Simulation summary

We ran HSE06 on Bi1 C2 O6 Sr1 (C2/c) and found that its calculated band gap E$_g$ is 0.00 eV.
We ran HSE06 on K2Ac2Ti3O10 (I4/mmm) and found that its calculated band gap E$_g$ is 3.53 eV.
We ran r2SCAN+rVV10 on Ag3 Br2 Cl2 (P$\bar{1}$) and found that its calculated band gap E$_g$ is 0.00 eV.
When Cd1 H4 (P1) is calculated with HSE06, the calculated band gap E$_g$ is 0.00 eV.
We ran r²SCAN on Fe2 Hf1 Si1 (Cmcm) and found that its calculated band gap E$_g$ is 0.00 eV.
We ran HSE06 on Br2 Gd1 O2 Sb1 (P4mm) and found that its calculated band gap E$_g$ is 2.45 eV.
We ran r²SCAN on ZrPd2Pt8 (C2/m) and found that its calculated band gap E$_g$ is 0.00 eV.
We ran HSE06 on Br4 Li1 Mn1 Tl1 (I$\bar{4}$) and found that its calculated band gap E$_g$ is 4.30 eV.